Compound  Symmetry  Case  Method  Remark  Result  experiment
Rb3Na2Br5  I4/mmm  +1.5% biaxial strain in the (001) plane  PET-MAD-S 1.6+D3(BJ) (machine-learned potential)  -  strain energy per atom 2.025 meV per atom; avg. in-plane stress (+ = tension) 0.592 GPa  -
ordered CrSe0.5Te0.5  #99  +0.8% uniaxial strain along [100]  rev-vdW-DF2  -  volume 20 A^3/atom  -
As1 Ga1  -  -  DFT (r2SCAN)  -  enthalpy of formation -0.5 eV atom⁻¹  formation enthalpy = -74 kJ/mol (zincblende)
Nb4 Ru8 Ta1 Ti3  #99  -  PET-OMat-S (machine-learned potential)  -  volume 16 A^3/atom  -
AgScOS  P3m1  -  DFT (PBEsol)  -  volume 17 A^3/atom  -
Ge1 Si3 Ta1 W1  #38  -  DFT-LDA  -  near-Fermi-level density of states (DOS, window half-width ≈ 0.2 eV) 0.248 states/eV per atom  -
ordered CoGe0.625Si0.375  #146  +6.75% shear strain between [0001] and [1-100]  DFT (PBEsol)  -  computed bandgap 0.0 eV  -
CsAgF2  P4/mmm  -  DFT-LDA  -  enthalpy of formation -1.7 eV atom⁻¹  -
cubic CsPbF3  -  -  DFT (PBEsol)  -  Poisson's ratio (Voigt–Reuss–Hill average) 0.327; longitudinal wave speed cL in a polycrystal 3.385 km s⁻¹; speed of sound (shear waves, polycrystal) 1.715 km s⁻¹; elastic Debye temperature θD 203.6 K  -
hexagonal diamond Si  #194  -  DFT (PBE)  -  directionally averaged hole effective mass (harmonic mean) 0.261 m0  Si (Fd-3m): hole mass = 0.55 m_e
ordered YGa1.5Al1.5N4  #6  -  DFT (PBE)  -  directionally averaged hole effective mass (harmonic mean) 1.757 m0  -
ordered Al0.5In0.5CuO2  #164  -  DFT (PBE)  without LO-TO splitting  highest phonon wavenumber at q = 0 (without LO–TO splitting) 718 1/cm  -
ordered Pt2Ge0.5Si0.5  #31  -  LAK  -  near-Fermi-level density of states (DOS, window half-width ≈ 0.4 eV) 0.187 states/eV per atom  -
Al2 Sr1 Te4  #97  on the lattice of BaAl2Te4  DFT (PBE)  -  computed minimum direct band gap 1.583 eV  -
double perovskite Cs2AgInF6  Fm-3m  +3% uniaxial strain along [001]  DFT (PBEsol)  -  volume 18 A^3/atom  -
Sn2S3Se  P3m1  -  PBE+D3(BJ)  -  electron effective mass m* 0.36 m0  -